Simulation summary

When the reaction O-H* + HfCp(OMe)3 → O-Hf(OMe)3* + CpH (HfCp(OMe)3 = (cyclopentadienyl)trimethoxohafnium) at a full inhibitor layer of butanethiol (bound by BuSH + OH* → C4H9S* + H2O; 3.3 per nm²) on amorphous HfO2 with 6.7 OH per nm² (1.19 nm² cell, gas at 10 Pa) is calculated with transition-state theory on ωB97M-V//r2SCAN+rVV10 (remark: not checked against measurements; one patch of a glass that a learned potential made; with estimated vibrations), the log10 k_fwd (k_fwd in s⁻¹, adsorbed reactant) at 250 °C is -8.2.